Computed values

Q: What does LAK on r2SCAN geometries give for anatase TiO₂ (I41/amd) with W at 3.12% of the Ti positions and a dopant density of 9.1 × 10²⁰ /cm³ (neutral dopants in a periodic supercell, undoped r2SCAN lattice parameters, without SOC) (remark: not checked against measurements)?
A: The cell volume times rms matrix element of the dopant potential between conduction states separated by 0.66 Å⁻¹ and lying 0.12 eV from the band edge is 56 eV Å³.

Q: What does TASK on r2SCAN geometries give for monoclinic β-Ga₂O₃ (C2/m) with 1.67% of the Ga atoms replaced by As (6.3×10²⁰ cm⁻³) (ordered array of neutral impurities, 6 nearest-neighbor O, pure host's r2SCAN lattice, local symmetry Cs, spin-orbit coupling neglected) (remark: not checked against measurements; another form is close in energy, and other methods may prefer it)?
A: The cell volume times rms matrix element of the dopant potential between conduction states separated by 0.56 Å⁻¹ and lying 0.92 eV from the band edge is 110 eV Å³.

Q: What does TASK on r2SCAN geometries give for anatase TiO2 (I41/amd) with Ta on 1.56% of the Ti sites (4.6×10²⁰ cm⁻³) (periodic array of neutral dopants, at the undoped r2SCAN lattice, no spin-orbit coupling) (remark: not checked against measurements)?
A: The cell volume times rms matrix element of the dopant potential between conduction states separated by 0.66 Å⁻¹ and lying 0.12 eV from the band edge is 6 eV Å³.

Q: What does TASK on r2SCAN geometries give for rutile GeO₂ (P42/mnm) with a 2.08% Sb fraction on the Ge sublattice (7.5×10²⁰ cm⁻³) (neutral dopants in a periodic supercell, undoped r2SCAN lattice parameters, without SOC) (remark: not checked against measurements)?
A: The cell volume times rms matrix element of the dopant potential between conduction states separated by 0.62 Å⁻¹ and lying 1.07 eV from the band edge is 140 eV Å³.